## Ag2VO4 (C2/m)
HSE06 results
theoretical direct gap Eg^dir: 1.15 eV

## Sr2CrO3 (Immm)
r2SCAN+U results
theoretical direct gap Eg^dir: 1.68 eV

## Cu2B6S3 (I4122)
r2SCANh results
theoretical direct gap Eg^dir: 2.48 eV
volumetric mass density: 3.48 g/cm^3

## CsSbF6 (P63mc)
HSE06 results
theoretical direct gap Eg^dir: 8.17 eV
volumetric mass density: 2.91 g/cm^3
energy above the convex hull of competing phases: 31 meV/atom

## Ba2HfO4 (I4/mmm)
PBE results
theoretical direct gap Eg^dir: 3.65 eV

## NaFeCl4 (P21/c)
r2SCAN+U+rVV10 results
theoretical direct gap Eg^dir: 2.11 eV

## LuY2O3Cl3 (P4/nmm)
r2SCAN+D4 results
theoretical direct gap Eg^dir: 5.57 eV

## CaCd2Fe(SO4)4 (Pm)
r2SCAN results
theoretical direct gap Eg^dir: 1.30 eV

## Li2CoFe3O6 (C2)
r2SCAN+U results
theoretical direct gap Eg^dir: 1.35 eV

## Li2NiMn2O5 (Immm)
r2SCAN+U results
theoretical direct gap Eg^dir: 0.94 eV

## Tl10SeI8 (P1)
PBE results
theoretical direct gap Eg^dir: 1.46 eV

## KMoF4 (P4/mbm)
HSE06 results
theoretical direct gap Eg^dir: 3.70 eV